CaO(100) covered by fcc Co(100) / r2SCAN+rVV10 with HSE06 band edges (remark: this method failed a lab check: a barrier's change between two metals on one substrate) / barrier height Φ_Bn 2.17 eV / barrier height Φ_Bp 3.14 eV